DFT results

| formula | symmetry | case | functional | remark | average change in gallium 2p binding energy from its perfect-crystal value for 11 atoms 4.0 Å from the defect center (initial-state approximation) [eV] |
|---|---|---|---|---|---|
| zinc-blende GaAs | F-43m | Mo on Ga's site, charge -1 | r2SCAN | such values missed their lab check, which had only other elements; one k-point can split like atoms by about 0.3 eV | -0.33 |